First-principles data

We ran DFT-HSE06 on La on the Hg site in CuHg2AlTe4 (No. 31) and found that its transition level above valence band (+1/-1) is 0.90 eV and its transition level below conduction band (+1/-1) is 0.11 eV.

We ran DFT-HSE06 on Co on the Hf site in Cu2HfTe2S (No. 12) (remark: further charges may be stable) and found that its transition level above valence band (-1/-2) is 0.06 eV and its transition level below conduction band (-1/-2) is 0.35 eV.

We ran DD-RSH-CAM on vanadium on the Mg site in L-Mg2NF and found that its transition level above valence band (+3/+2) is 0.21 eV.

We ran DFT-HSE06 on a vacancy of Al next to a vacancy of O in rhombohedral LaAlO3 (R-3c) (remark: the host may rearrange around v_Al–v_O(+1); a level of v_Al–v_O may be missing) and found that its transition level above valence band (+1/-1) is 1.05 eV and its transition level below conduction band (+1/-1) is 4.41 eV.